NaSe2Tb (R-3m, #166)
functional: r2SCAN+rVV10
electrons per atom (filled shells, Tb 5d): 1.8
electrons per atom (filled shells, Se 4p): 4.9
band centre from the valence band top (filled shells, Se 4p): -1.68 eV